Calculated properties

GaN (P63mc, no. 186), Frank-Shockley partial with b = 1/6⟨20-23⟩, Burgers vector 1/6⟨2-203⟩, line along ⟨11-20⟩, fault plane (0001), core structure: 5/7 ring, with every atom fourfold, dipole array with cores 16 Å apart / r²SCAN (remark: not checked against measurements) / length of the shortest gallium-nitrogen bond at the Ga core 1.85 Å / longest Ga–N bond length in the Ga dislocation core 2.20 Å / Ga–Ga bond distance in the Ga core 2.28 Å